DFT results

| Crystal | Symmetry | System | Functional | Result |
|---|---|---|---|---|
| monoclinic intermetallic Eu2Pt2In | No. 15 | 151Eu Mössbauer effect | DFT (r2SCAN) | isomer shift against EuF3 (Eu) -6.4 mm/s; quadrupole coupling (Eu) 12.81 mm/s; field gradient Vzz (Eu) 10.2 ×10²¹ V/m²; field gradient's asymmetry (Eu) 0.99 |
| trigonal intermetallic TiVW | No. 156 | - | DFT (r2SCAN) | nearest neighbours (V–W) 2.65 Å; nearest neighbours (Ti–W) 2.72 Å |